Crystal; System; Method; Remark; Result
amorphous indium gallium zinc oxide with an atomic ratio of In:Ga:Zn = 2:1:3; "O vacancy with one H 3.0 Å away (charge 0; as H on metal; the missing O was bonded to 2 In and 2 Zn; the metals nearest to the vacant site are In at 1.8 Å, Zn at 2.1 Å, Zn at 2.1 Å, Zn at 2.5 Å and Zn at 3.4 Å)"; r2SCAN; "not checked against measurements; a learned potential made the glass; the structure isn't a minimum in HSE06; this form is never the stable one in HSE06"; "standard deviation of the whole ESR pattern from In, Ga and H hyperfine splittings 311.4 mT; standard deviation of the whole ESR pattern from In, Ga and H hyperfine splittings (without the nucleus that adds most) 11.2 mT; participation ratio of the spin (as a share of a cell of about 160 atoms) 0.058"
amorphous In-Ga-Zn oxide (In:Ga:Zn = 1:1:4); "O vacancy with one H 2.5 Å away (charge 0; as H on metal; the missing O was bonded to 1 In, 1 Ga and 2 Zn; the metals nearest to the vacant site are Ga at 1.8 Å, Zn at 2.1 Å, In at 2.4 Å, Zn at 2.5 Å and Ga at 3.3 Å)"; r2SCAN; "not checked against measurements; a learned potential made the glass; this form is never the stable one in HSE06"; "standard deviation of the whole ESR pattern from In, Ga and H hyperfine splittings 69.3 mT; standard deviation of the whole ESR pattern from In, Ga and H hyperfine splittings (without the nucleus that adds most) 7.5 mT; participation ratio of the spin (as a share of a cell of about 160 atoms) 0.044"
amorphous Ga-Zn-O with Ga:Zn = 2:1; "O vacancy (charge +1; the missing O was bonded to 2 Ga and 1 Zn; nearest metals Ga at 1.6 Å, Zn at 1.8 Å, Ga at 3.1 Å, Zn at 3.3 Å and Ga at 3.5 Å)"; HSE06 on r²SCAN geometries; "not checked against measurements; a learned potential made the glass; this form is never the stable one in HSE06"; "standard deviation of the whole ESR pattern from In, Ga and H hyperfine splittings 93.5 mT; standard deviation of the whole ESR pattern from In, Ga and H hyperfine splittings (without the nucleus that adds most) 3.9 mT; participation ratio of the spin (as a share of a cell of about 170 atoms) 0.030"
low-density a-InGaZnO4 (ρ = 5.53 g/cm³); "O vacancy holding one H (charge 0; with one electron trapped on metals)"; r2SCAN; "not checked against measurements; a learned potential made the glass; such forms are almost never the stable ones; most sites may ionize in a larger cell; some sites aren't minima in HSE06"; "standard deviation of the whole ESR pattern from In, Ga and H hyperfine splittings (mean over 26 sites) 415.2 mT; standard deviation of the whole ESR pattern from In, Ga and H hyperfine splittings (lowest of 26 sites) 55.9 mT; standard deviation of the whole ESR pattern from In, Ga and H hyperfine splittings (highest of 26 sites) 882.0 mT; scatter (1σ) of the standard deviation of the whole ESR pattern from In, Ga and H hyperfine splittings (over 26 sites) 216.3 mT"
amorphous In-Zn-O with In:Zn = 5:1; "O vacancy with one H 2.5 Å away (charge 0; as H on metal; the missing O was bonded to 3 In and 1 Zn; the metals nearest to the vacant site are In at 2.0 Å, In at 2.4 Å, In at 2.5 Å, In at 2.5 Å and Zn at 3.7 Å)"; LAK on r²SCAN geometries; "not checked against measurements; a learned potential made the glass; it may ionize in a larger cell; this form is never the stable one in HSE06"; "standard deviation of the whole ESR pattern from In, Ga and H hyperfine splittings 359.3 mT; standard deviation of the whole ESR pattern from In, Ga and H hyperfine splittings (without the nucleus that adds most) 12.5 mT; participation ratio of the spin (as a share of a cell of about 170 atoms) 0.037"
amorphous indium gallium zinc oxide with an atomic ratio of In:Ga:Zn = 1:1:2; "O vacancy holding one H (charge 0; as H on metal; the missing O was bonded to 1 In, 1 Ga and 1 Zn; nearest metals In at 2.0 Å, Zn at 2.2 Å, Ga at 2.4 Å, Zn at 3.1 Å and Zn at 3.2 Å)"; r2SCAN; "not checked against measurements; a learned potential made the glass; it may ionize in a larger cell; this form is never the stable one in HSE06"; "standard deviation of the whole ESR pattern from In, Ga and H hyperfine splittings 218.0 mT; standard deviation of the whole ESR pattern from In, Ga and H hyperfine splittings (without the nucleus that adds most) 139.7 mT; participation ratio of the spin (as a share of a cell of about 160 atoms) 0.033"
amorphous indium gallium zinc oxide with an atomic ratio of In:Ga:Zn = 4:2:3; "O vacancy holding one H (charge 0; as H on metal; the missing O was bonded to 3 In; nearest metals In at 2.1 Å, In at 2.2 Å, In at 2.3 Å, Ga at 3.0 Å and Zn at 3.4 Å)"; LAK on r²SCAN geometries; "not checked against measurements; a learned potential made the glass; it may ionize in a larger cell; this form is never the stable one in HSE06"; "standard deviation of the whole ESR pattern from In, Ga and H hyperfine splittings 620.6 mT; standard deviation of the whole ESR pattern from In, Ga and H hyperfine splittings (without the nucleus that adds most) 21.8 mT; participation ratio of the spin (as a share of a cell of about 170 atoms) 0.038"
amorphous Ga-Zn-O with Ga:Zn = 1:5; "O vacancy holding one H (charge 0; as H on metal; the missing O was bonded to 2 Ga and 1 Zn; nearest metals Ga at 1.8 Å, Ga at 1.8 Å, Zn at 1.9 Å, Zn at 3.3 Å and Zn at 3.4 Å)"; LAK on r²SCAN geometries; "not checked against measurements; a learned potential made the glass; it may ionize in a larger cell; this form is never the stable one in HSE06"; "standard deviation of the whole ESR pattern from In, Ga and H hyperfine splittings 125.1 mT; standard deviation of the whole ESR pattern from In, Ga and H hyperfine splittings (without the nucleus that adds most) 2.7 mT; participation ratio of the spin (as a share of a cell of about 150 atoms) 0.031"
amorphous indium gallium zinc oxide with an atomic ratio of In:Ga:Zn = 4:1:1; "O vacancy (charge +1; the missing O was bonded to 2 In, 1 Ga and 1 Zn; nearest metals Zn at 1.9 Å, Ga at 2.0 Å, In at 2.5 Å, In at 2.7 Å and Ga at 3.2 Å)"; LAK on r²SCAN geometries; "not checked against measurements; a learned potential made the glass; the structure isn't a minimum in HSE06; this form is never the stable one in HSE06"; "standard deviation of the whole ESR pattern from In, Ga and H hyperfine splittings 48.8 mT; standard deviation of the whole ESR pattern from In, Ga and H hyperfine splittings (without the nucleus that adds most) 7.5 mT; participation ratio of the spin (as a share of a cell of about 170 atoms) 0.048"